Simulation summary

With HSE06 on r²SCAN+rVV10 geometries, we obtain for wurtzite GaN with Dy on 8.33% of the cation sites (stress-free, one quasi-random Ga44Dy4N48 cell, lowest unconstrained path found for polarization reversal in 48 formula units) (remark: 4f levels left out) a computed band gap (at the transition state) of 2.98 eV. Calculations on polar orthorhombic (Pca21) ZrO2 with Ta on 3.12% of the cation sites and N on 1.56% of the anion sites (stress-free, one quasi-random Zr31TaO63N cell, uniform polarization reversal through the tetragonal structure) with HSE06 on r²SCAN+rVV10 geometries yield a computed band gap (at the transition state) of 5.19 eV. With HSE06 on r²SCAN+rVV10 geometries, we obtain for B-doped wurtzite Ga0.75Sc0.25N with B on 8.33% of cation sites (0 GPa, one Ga32Sc12B4N48 quasirandom supercell, lowest of the unconstrained ferroelectric switching paths found, 48 formula units) a computed band gap (at the transition state) of 3.41 eV. Calculations on antipolar orthorhombic Hf0.5Zr0.5O2 (Pbca) with 12.5 cat.% La, 6.25 cat.% Ce and charge-compensating oxygen vacancies (3.12% of O sites) (σ = 0, single SQS configuration, Hf13Zr13La4Ce2O62) with DFT-PBEsol (remark: not checked against measurements; the antipolar phase is strongly distorted) yield a computed band gap (counting any defect levels) of 1.86 eV.